Simulation summary

When orthorhombic WMo3Te8 (space group Imm2) (at a pressure of 3 GPa) is calculated with r2SCAN+rVV10, the a-axis length is 3.501 Å, the unit-cell parameter b is 27.33 Å, the cell parameter along the c axis is 6.063 Å, the density ρ is 8.546 g/cm3, the average nearest-neighbour interatomic distance is 2.708 Å and the minimum distance from W to its nearest neighbors is 2.709 Å.
When tetragonal CsKMgSe2 (space group P-4m2) is calculated with LDA, the hole conductivity effective mass (directional harmonic mean) is 1.247 m_e.
We ran HSE06 on rhombohedral Pb2ZrTiO6 (PZT 50/50) (space group R3m) and found that its calculated band gap Eg is 4.2 eV.
When tetragonal NaGaH4 (sodium gallium hydride) (space group P42/nmc) is calculated with PBEsol (remark: doubtful), the formation enthalpy is 0.0 eV per atom.
We ran LDA on rhombohedral SnSi3 (space group R-3m) (constrained to the GeSi3 lattice) and found that its elastic constant C44 is 34.59 GPa, its ν (Hill average) is 0.356, its polycrystalline longitudinal sound velocity is 6.535 km/s, its aggregate shear-wave velocity VS is 3.093 km/s and its θD from elastic constants is 379.7 K.
We ran PBEsol on sidorenkite (Na3MnCPO7) and found that its calculated band gap Eg is 2.0 eV.
When MgZn3O4 (space group P3m1) (-3% uniaxial strain along [0001], other dimensions held) is calculated with PBE, the average nearest-neighbour interatomic distance is 1.980 Å, the minimum distance from O to its nearest neighbors is 1.969 Å and the d_max from O to its first coordination shell is 2.002 Å.
We ran PBEsol on rhombohedral Hf2ZrV2O10 (space group R3m) (remark: doubtful: two programs disagree under PBEsol) and found that its magnetic moment per atom is 0.1 μB per atom.